Calculated properties

Formula  Symmetry  System  Theory  Result
Ga5Al2As2Sb5  P1  P substituting for Sb (site 1 of 5), 1 in 10  hybrid DFT (HSE06)  theoretical largest energy gap near the Fermi level 0.824 eV; theoretical energy gap between occupied and unoccupied states 0.824 eV
TiTaWAl (110)  P4mm  4.6 Å thick film  DFT (LDA)  vacuum work function 5.0 eV